Simulation summary

1. Bi2Te3, isolated sheet, isotropic in-plane strain of -1%: DFT (PBEsol) lowest optical-branch frequency at the BZ center (negative for an imaginary mode) 38.62 1/cm
2. hexagonal MoP (P63/mmc, no. 194), starting from the wurtzite structure: WC (remark: doubtful: it includes the strain energy of another functional's geometry) energy relative to the WC-type phase 663.2 meV/atom
3. cubic W2MnSi (Fm-3m, no. 225): LAK (remark: not the ground state; doubtful: it includes the strain energy of another functional's geometry) heat of formation 0.24 eV atom⁻¹
4. hexagonal AlBP2 (P-6m2, no. 187): PBE+D3 atomic volume 20.8 Å³ per atom
5. cubic SnInAg (F-43m, no. 216): PET-OMAD-S (machine-learned potential) heat of formation 0.12 eV atom⁻¹
6. orthorhombic SiS2 (Ibam): PBE+D3(BJ) harmonic average of the effective mass of holes over crystal directions 1.530 mₑ
7. PbGeS2Se2, isolated sheet, isotropic in-plane strain of +1.6%: DFT (PBE) electronic DOS in a window of about ±0.2 eV centered on the Fermi energy 0.270 states/eV per atom, strain-induced change in total energy 4.615 meV/atom, average in-plane stress (tensile positive) 1.179 N/m
8. NiRuAl5 (R3m): PET-OMat-S (machine-learned potential) Hill shear modulus 38.11 GPa, polycrystalline Young's modulus (Hill) 102.7 GPa, elastic tensor component C11 162.3 GPa, elastic tensor component C12 72.93 GPa, elastic tensor component C13 87.13 GPa, elastic tensor component C33 194.5 GPa